First-principles data

| compound | space group | theory | calculated band gap [eV] |
|---|---|---|---|
| Pd2Ca2O5 | P2_1/c | DFT-r2SCAN | 1.28 |
| V3BaO8 | P2_1/m | DFT-HSE06 | 3.18 |
| NbCa6O8 | Fm-3m | DFT-r2SCAN | 0.12 |
| VLaF7 | P-1 | r2SCAN+U+rVV10 | 1.45 |
| LiBe4H24B5 | I-4 | DFT-r2SCAN | 5.88 |
| CoCu2Se3 | C2 | r2SCAN+rVV10 | 0.00 |
| Be5ZnN4 | R3m | DFT-HSE06 | 3.44 |
| Mg3NiFe2Sc2Mo4O16 | P2/m | r2SCAN+U | 1.76 |
| Mo2InN3 | P-6m2 | r2SCAN+rVV10 | 0.00 |
| Sn2NbTi | Pm | DFT-r2SCAN | 0.00 |
| Cr2Ge3O10 | Cm | DFT-HSE06 | 1.51 |
| TiNiB6N6F6 | P-3 | r2SCAN+rVV10 | 0.33 |